Calculated properties

compound & space group & method & result \\
\hline
monoclinic YCuGe2 & P2_1/m & r2SCAN & interband ε2 (3 eV) 17; interband ε2 (5 eV) 9.6 \\
TiMo15 & Cmmm & r2SCAN & unscreened plasma energy of free electrons 7.43 eV; least unscreened plasma energy over polarisations 7.20 eV; lowest plasmon 11.16 eV; plasmonic quality −ε1/ε2 at 633 nm 0.02; sunlight absorbed by an opaque piece 33 %; daylight through a 10 nm film 14 % \\